* ordered Hf0.5Zr0.5O2 in Pmmn, #59, +1% uniaxial strain along [100]: DFT (LDA) strain energy Es 0.803 meV per atom, uniaxial stress (tension positive) 2.602 GPa